First-principles data

- Eu$_{2}$Sn$_{3}$O$_{8}$ (C2/m, No. 12), Mössbauer hyperfine parameters of 151Eu: r²SCAN isomer shift against EuF3 (Eu) -10.0 mm/s, quadrupole coupling (Eu) -12.95 mm/s, field gradient Vzz (Eu) -10.3 ×10²¹ V/m², field gradient's asymmetry (Eu) 0.17
- CuIr$_{2}$Te$_{4}$ (Fd$\bar{3}$m, No. 227): r²SCAN (remark: metallic, and in good metals electrons carry most of the heat) bulk over shear modulus 2.92, longitudinal sound speed 3.67 km/s, transverse sound speed 1.78 km/s, mean sound speed 2.00 km/s, Debye temperature 206 K, minimum lattice thermal conductivity 0.48 W/(m K)
- TaCu$_{5}$Zn$_{4}$ (P4/mmm, No. 123): r²SCAN shear modulus 50.2 GPa, Young's modulus 135 GPa, Poisson ratio 0.35, density 9.78 g/cm³, hydrostatic bulk modulus 146 GPa, universal anisotropy index 4.5
- Co$_{2}$ZnAl (P4/mmm, No. 123): r²SCAN largest spin moment within a sphere 0.82 μB